Calculated properties

Task: estimate the DFT-r2SCAN result for ThHfN2Se (P21/m).
Answer: mean Bader basin volume (Th) 20.1 Å³, mean Bader basin volume (Hf) 13.0 Å³, mean Bader basin volume (N) 15.4 Å³ and mean Bader basin volume (Se) 38.0 Å³

Task: estimate the DFT-r2SCAN result for In$_{5}$Te (Cm).
Answer: mean Bader basin volume (In) 27.9 Å³ and mean Bader basin volume (Te) 35.6 Å³

Q: What does r2SCAN+rVV10 give for Ge3As2Te6 (R-3m)?
A: The mean Bader basin volume (Ge) is 19.7 Å³, the mean Bader basin volume (As) is 21.1 Å³ and the mean Bader basin volume (Te) is 32.8 Å³.

Task: estimate the r2SCAN+rVV10 result for C$_{16}$H$_{14}$O$_{5}$ (P$\bar{1}$).
Answer: mean Bader basin volume (C) 9.6 Å³, mean Bader basin volume (H) 5.9 Å³ and mean Bader basin volume (O) 15.3 Å³

Q: What does DFT-r2SCAN give for Y4SiAsS2 (P2/m)?
A: The mean Bader basin volume (Y) is 15.6 Å³, the mean Bader basin volume (Si) is 32.9 Å³, the mean Bader basin volume (As) is 32.4 Å³ and the mean Bader basin volume (S) is 29.0 Å³.

Task: estimate the DFT-r2SCAN result for Au$_{7}$ZnAl$_{2}$ (I4/mmm).
Answer: mean Bader basin volume (Au) 22.0 Å³, mean Bader basin volume (Zn) 12.0 Å³ and mean Bader basin volume (Al) 5.5 Å³

Q: What does DFT-r2SCAN give for Pd5Pt6Ga (Immm)?
A: The mean Bader basin volume (Pd) is 14.0 Å³, the mean Bader basin volume (Pt) is 16.5 Å³ and the mean Bader basin volume (Ga) is 10.4 Å³.

Task: estimate the DFT-r2SCAN result for Rb2CaH2F2 (I4/mmm).
Answer: mean Bader basin volume (Rb) 27.8 Å³, mean Bader basin volume (Ca) 12.9 Å³, mean Bader basin volume (H) 14.3 Å³ and mean Bader basin volume (F) 19.2 Å³